Simulation summary

Crystal & System & Functional & Remark & log10 of the desorption rate constant in s⁻¹ at 200 °C & log10 of the desorption rate constant in s⁻¹ at 300 °C & log10 of the desorption rate constant in s⁻¹ at 400 °C \\
\hline
Br adatom on Mo(111) & - & detailed balance with unit sticking on rev-vdW-DF2 & this method missed its lab check on binding energies & -29.1 & -21.6 & -16.4 \\
Co(acac)2 adsorbed on Co/Si-terminated CoSi(100) & acac: acetylacetonate & detailed balance with unit sticking on optB88-vdW//rev-vdW-DF2 & the same calculation in rev-vdW-DF2 missed its lab check on binding energies & -12.1 & -6.6 & -2.8 \\
cyclo[C(CO)CHCHCHCH] adsorbed on Rh(211) & - & detailed balance with unit sticking on optB88-vdW//rev-vdW-DF2 & the same calculation in rev-vdW-DF2 missed its lab check on binding energies & -18.8 & -12.1 & -7.5 \\
Al(N(CH3)2)2Cp adsorbed on Al-terminated Al3Ta(110) & - & detailed balance with unit sticking on RPBE//rev-vdW-DF2 & the same calculation in rev-vdW-DF2 missed its lab check on binding energies & 11.1 & 12.8 & 14.0 \\
CH₂CHCHCH₂/θ-CuAl₂(001) (Al-terminated) & - & detailed balance with unit sticking on r2SCAN+rVV10//rev-vdW-DF2 & the same calculation in rev-vdW-DF2 missed its lab check on binding energies & -2.0 & 1.7 & 4.2 \\
CH₂CNH on the Al-terminated (100) surface of RuAl & - & detailed balance with unit sticking on optB88-vdW//rev-vdW-DF2 & the same calculation in rev-vdW-DF2 missed its lab check on binding energies & -7.7 & -3.2 & 0.0 \\
AlH₂(Me-amd) adsorbed on the Al/Ni-terminated (110) surface of NiAl & Me-amd: N,N'-dimethylacetamidinate & detailed balance with unit sticking on RPBE//rev-vdW-DF2 & the same calculation in rev-vdW-DF2 missed its lab check on binding energies & 4.1 & 6.4 & 8.0 \\
C2H2 adsorbed on Si-terminated CoSi2(111) & - & detailed balance with unit sticking on RPBE//rev-vdW-DF2 & the same calculation in rev-vdW-DF2 missed its lab check on binding energies & -1.5 & 1.8 & 4.1 \\
W(110) with adsorbed AlH₂(N(CH₃)₂) & - & detailed balance with unit sticking on optB88-vdW//rev-vdW-DF2 & the same calculation in rev-vdW-DF2 missed its lab check on binding energies & -16.0 & -10.0 & -5.9 \\
ring fragment cyclo[CH₂CH₂CH₂CHCH] adsorbed on the Si-terminated TaSi₂(10-12) facet & - & detailed balance with unit sticking on rev-vdW-DF2 & this method missed its lab check on binding energies & 7.5 & 9.3 & 10.6 \\
HI adsorbed on the N-terminated (10-11) surface of ε-TaN & - & detailed balance with unit sticking on optB88-vdW//rev-vdW-DF2 & the same calculation in rev-vdW-DF2 missed its lab check on binding energies; some starts fell apart, so it may be short-lived & 3.2 & 5.3 & 6.7 \\
Al(Me-amd)(N(CH₃)₂)2 on the mixed Al/Ir termination of IrAl(110) & Me-amd: N,N'-dimethylacetamidinate & detailed balance with unit sticking on r2SCAN+rVV10//rev-vdW-DF2 & the same calculation in rev-vdW-DF2 missed its lab check on binding energies & -8.7 & -3.0 & 0.9 \\